Calculated properties

With HSE06, we obtain for a complex of a B dopant on a Mg site and an O monovacancy (B_Mg–V_O) in magnesia (charge +2, spin 1/2, about Cs symmetry, nucleus: O with 6 Mg at 2.07 to 2.15 Å, 3.69 Å from the atom with the most spin) a p contribution to the site's PAW-sphere spin magnetisation of 0.013 electrons.
With HSE06, we obtain for a complex of a Be dopant on a Ga site and an In dopant on a Ga site (Be_Ga–In_Ga) in β-gallia (charge 0, spin 1/2, on the Ga site with 4 O at a mean 1.84 Å and the Ga site with 6 O at a mean 2.00 Å, about C1 symmetry, nucleus: O with 1 Be at 1.61 Å and 2 Ga at 1.83 to 1.94 Å, 2.55 Å from the atom with the most spin) a p contribution to the site's PAW-sphere spin magnetisation of 0.046 electrons.
Calculations on Ir on Al's site in alpha-Al2O3 [R-3c] (charge -2, spin 1, about C3 symmetry, nucleus: O with 3 Al at 1.77 to 1.89 Å and 1 Ir at 2.13 Å, 2.13 Å from the atom with the most spin, mean of 3 alike) with HSE06 (remark: this charge is never the stable one) yield a p contribution to the site's PAW-sphere spin magnetisation of 0.038 electrons.
With HSE06, we obtain for a complex of a Si dopant on a B site and a Si dopant on a B site (Si_B–Si_B) in c-boron nitride (charge +1, spin 1/2, about C2v symmetry, nucleus: N with 3 B at 1.55 to 1.57 Å and 1 Si at 1.70 Å, 1.7 Å from the atom with the most spin, mean of 4 alike) a p contribution to the site's PAW-sphere spin magnetisation of 0.016 electrons.
Calculations on a complex of a La dopant on a Hf site and an Y dopant on a Hf site (La_Hf–Y_Hf) in hafnium dioxide [#29] (charge -1, spin 1/2, about C1 symmetry, nucleus: O with 3 Hf at 2.11 to 2.24 Å and 1 La at 2.43 Å, 4.59 Å from the atom with the most spin) with HSE06 (remark: this charge is never the stable one; the electron may be partly the host's own) yield a p contribution to the site's PAW-sphere spin magnetisation of 0.013 electrons.
Calculations on La on Hf's site next to P on Si's site in HfSiO4 [I41/amd] (charge +1, spin 1/2, about C2v symmetry, nucleus: O with 1 Si at 1.62 Å, 1 Hf at 2.20 Å and 1 La at 2.29 Å, 2.64 Å from the atom with the most spin, mean of 2 alike) with HSE06 yield a p contribution to the site's PAW-sphere spin magnetisation of 0.145 electrons.
Calculations on a Re dopant on a Si site (Re_Si) in α-quartz silicon dioxide [#154] (charge +2, spin 1/2, about C2 symmetry, nucleus: O with 1 Si at 1.72 Å and 1 Re at 1.77 Å, 1.77 Å from the atom with the most spin, mean of 2 alike) with HSE06 yield a p contribution to the site's PAW-sphere spin magnetisation of 0.041 electrons.
With HSE06, we obtain for an Os dopant on an Al site (Os_Al) in aluminium nitride (charge +2, spin 1/2, about Cs symmetry, nucleus: N with 1 Os at 1.88 Å and 3 Al at 1.95 to 1.98 Å, 1.88 Å from the atom with the most spin, mean of 2 alike) a p contribution to the site's PAW-sphere spin magnetisation of 0.050 electrons.
Calculations on a complex of an Al dopant on a Zr site and a Sc dopant on a Zr site (Al_Zr–Sc_Zr) in monoclinic zirconium oxide [#14] (charge -1, spin 1/2, about C1 symmetry, nucleus: O with 1 Al at 1.86 Å and 2 Zr at 2.04 to 2.16 Å, 2.66 Å from the atom with the most spin) with HSE06 (remark: this charge is never the stable one) yield a p contribution to the site's PAW-sphere spin magnetisation of 0.026 electrons.
With HSE06, we obtain for a complex of a Ge dopant on a La site and a Ge dopant on a La site (Ge_La–Ge_La) in A-type lanthanum(III) oxide (charge -1, spin 1/2, about C1 symmetry, nucleus: O with 1 Ge at 1.78 Å and 2 La at 2.42 to 2.59 Å, 1.78 Å from the atom with the most spin) (remark: this charge is never the stable one) a p contribution to the site's PAW-sphere spin magnetisation of 0.089 electrons.
Calculations on a complex of a Mg dopant on an In site and a Ti dopant on an In site (Mg_In–Ti_In) in c-indium sesquioxide (charge +1, spin 1/2, on the In site with 6 O at a mean 2.18 Å and the In site with 6 O at a mean 2.19 Å, about C1 symmetry, nucleus: O with 1 Ti at 1.93 Å and 3 In at 2.32 to 2.48 Å, 2.25 Å from the atom with the most spin) with HSE06 (remark: a lower, rearranged state exists) yield a p contribution to the site's PAW-sphere spin magnetisation of 0.266 electrons.
With HSE06, we obtain for a complex of a Ti dopant on a Hf site and a H interstitial (Ti_Hf–H_i) in ordered Hf0.5Zr0.5O2 [#7] (polar orthorhombic phase, Hf and Zr in alternate (001) planes, charge -3, spin 1, about C1 symmetry, nucleus: O with 2 Zr at 2.12 to 2.19 Å, 1 Ti at 2.18 Å and 1 Hf at 2.19 Å, 2.18 Å from the atom with the most spin) a p contribution to the site's PAW-sphere spin magnetisation of 0.001 electrons.